Simulation summary

crystal & space group & case & method & remark & result \\
\hline
orthorhombic BiY$_2$La$_2$Sb & Imma & - & HSE06 hybrid DFT & - & density of states N(E) averaged over approximately E$_F$ ± 0.4 eV 0.658 states/eV per atom; Voigt–Reuss–Hill shear modulus 36.53 GPa; Young's modulus (Voigt–Reuss–Hill average) 90.60 GPa; frequency of the highest optical mode at Γ in the computed cell 183.9 cm⁻¹; energy relative to the composition-weighted average of LaYBi and LaYSb in their P4/nmm forms 2.100 meV/atom; ν$_{VRH}$ 0.240 \\
orthorhombic SrBaSi(100) & Pnma & 4.2 Å film & HSE06 hybrid DFT & - & surface energy σ 0.47 J/m2 \\
Mg3Pd3Ga2 & Cmcm & (001) surface, 13.1 Å film & MACE-MPA-0 (machine-learned potential) & - & surface energy σ 0.90 J/m2 \\
rhombohedral In$_2$Ti$_2$N & R-3m & neutral $\mathrm{In_{Ti}}$, 35-atom cell, from the pure elements & MACE-MPA-0 (machine-learned potential) & - & E$_{form}$ 3.52 eV \\
tetragonal Rh$_5$Y$_4$Sr & P4/mmm & - & BLYP & doubtful & density of states N(E) averaged over approximately E$_F$ ± 0.2 eV 0.536 states/eV per atom \\
Cd2MgZnTe4 & Amm2 & - & r2SCAN meta-GGA & - & mean atomic volume 33.1 Å³/atom \\
trigonal ordered Cd$_{0.375}$Zn$_{0.625}$O & P3m1 & $\mathrm{Al_{Zn}}$ (site 5 of 5), 1 in 15 & HSE06 hybrid DFT & - & substitutional energy -3.19 eV \\
trigonal NiCo$_2$HfSi$_5$ & P3m1 & $\mathrm{Ga_{Si}}$ (site 5 of 5), 1 in 20 & r2SCAN meta-GGA & - & a-axis lattice constant 3.867 Å; length of lattice vector c 9.660 Å; avg. dopant–NN distance (4 neighbors) 2.409 Å; relative change in volume per atom 0.532 % \\
tetragonal MoNb$_5$Ti$_2$(100) & I4/mmm & 6.8 Å film & SOGGA & doubtful: it includes the strain energy of another functional's geometry & surface energy σ 2.38 J/m2 \\
tetragonal Mn$_2$CrSi(110) & P4/mmm & 3.9 Å film & r2SCAN meta-GGA & doubtful & work function φ 4.59 eV \\
tetragonal BaLi$_2$GeO$_4$ & I-42m & - & rigid-ion Morse (force field) & - & Voigt–Reuss–Hill shear modulus 32.16 GPa; Young's modulus (Voigt–Reuss–Hill average) 84.56 GPa; elastic stiffness c11 129.1 GPa; elastic stiffness c12 75.50 GPa; elastic stiffness c13 42.40 GPa; elastic stiffness c33 114.0 GPa \\
Ta2W2SSe7 & P3m1 & neutral Ta vacancy (site 1 of 2), 48-atom cell & HSE06+D3(BJ) & - & density of states N(E) averaged over approximately E$_F$ ± 0.4 eV 0.251 states/eV per atom \\